r²SCAN+U+rVV10 predicts that Cs3TiCl6 (space group C2/c) has a total magnetic moment per atom of 0.10 μB/atom.
r²SCAN+U gives trigonal AgI6NaPu (space group No. 149) an energy above the convex hull of 68 meV/atom and a ρ of 5.24 g cm⁻³.